Q: What does r2SCAN give for AlCu [Pm-3m, No. 221]?
A: The density of states within about 0.4 eV of the Fermi level is 0.290 states/eV per atom.

Task: estimate the PBE result for CuTa [R-3m, No. 166].
Answer: density of states within about 0.4 eV of the Fermi level 0.741 states/eV per atom

Task: estimate the LDA result for $\mathrm{Cl_{Se}}$ (site 1 of 3) in MoTaSSe$_3$ [P3m1, No. 156] (biaxial ε$_∥$ = +1% on (0001), 16.7% Cl).
Answer: density of states within about 0.4 eV of the Fermi level 0.185 states/eV per atom

Q: What does r2SCAN give for $\mathrm{Pb_{Sb}}$ in a sheet of SbNbSe$_4$ (25% Pb-doped, at an in-plane biaxial strain of +3%)?
A: The density of states within about 0.4 eV of the Fermi level is 0.199 states/eV per atom.

Task: estimate the r2SCAN result for $\mathrm{Pt_{Mn}}$ in B2 MnPd [Pm-3m, No. 221] (1/16 substitution).
Answer: density of states within about 0.4 eV of the Fermi level 0.444 states/eV per atom, spin polarisation near the Fermi level 1.97 %, net spin moment of the cell 4.761 μB and largest spin moment on one atom 4.192 μB

Task: estimate the PBE result for rutile VO$_2$ [P4$_2$/mnm, No. 136].
Answer: density of states within about 0.4 eV of the Fermi level 0.500 states/eV per atom, spin polarisation near the Fermi level 86.36 % and largest spin moment on one atom 1.022 μB

Task: estimate the PBEsol result for Mn$_3$Ta$_3$Sb$_2$ [Pmm2, No. 25].
Answer: density of states within about 0.4 eV of the Fermi level 0.784 states/eV per atom, spin polarisation near the Fermi level 15.68 % and largest spin moment on one atom 2.394 μB

Task: estimate the r2SCAN result for $\mathrm{V_{In}}^{0}$ in In$_2$Ni [Fm-3m, No. 225] (24 atoms per supercell).
Answer: density of states within about 0.4 eV of the Fermi level 0.448 states/eV per atom

Task: estimate the PBE result for Mn3Ni6InGa2 [P-3m1].
Answer: density of states within about 0.4 eV of the Fermi level 0.686 states/eV per atom, spin polarisation near the Fermi level -28.22 % and largest spin moment on one atom 3.360 μB

Task: estimate the PBE result for $\mathrm{N_{i}}^{0}$ in HfTiCN [R3m, No. 160] (28 atoms per supercell).
Answer: density of states within about 0.4 eV of the Fermi level 0.274 states/eV per atom

Q: What does PW91 give for $\mathrm{F_{N}}$ (next to 2 Hf and 4 Ti) in TiHf$_3$C$_2$N$_2$ [P4mm, No. 99] (1/8 substitution)?
A: The density of states within about 0.4 eV of the Fermi level is 0.261 states/eV per atom.

Task: estimate the MS2 result for $\mathrm{C_{N}}$ in MoTaN$_2$ [P-3m1, No. 164] (dopant: C, 12.5%).
Answer: density of states within about 0.4 eV of the Fermi level 0.343 states/eV per atom

Q: What does r2SCAN give for I substituting for Te (next to 6 Ge) in Ge2SbAuTe5 [P3m1] (1 in 20)?
A: The density of states within about 0.4 eV of the Fermi level is 0.458 states/eV per atom.

Task: estimate the LDA result for $\mathrm{V_{Sn}}^{0}$ in romarchite (SnO) (32-atom supercell at -0.75% (001) epitaxial strain).
Answer: density of states within about 0.4 eV of the Fermi level 0.118 states/eV per atom

Task: estimate the PBEsol result for Ag2Au [C2/c].
Answer: density of states within about 0.4 eV of the Fermi level 0.260 states/eV per atom

Q: What does PBEsol give for TiScN$_2$ [Pmmn, No. 59]?
A: The density of states within about 0.4 eV of the Fermi level is 0.300 states/eV per atom.